Simulation summary

MnIn12 intermetallic in Im-3, no. 204 by AM05 => net magnetization 0.26 Bohr magnetons per atom
SnHfV2S8 in P2/m by HSE03 => net magnetization 0.17 Bohr magnetons per atom
NaErO2 in I41/amd by DFT-r2SCAN => net magnetization 0.75 Bohr magnetons per atom
manganese nitride (Mn3N) in P6_322, no. 182 by PBEsol+SOC (remark: not the ground state) => net magnetization 1.91 Bohr magnetons per atom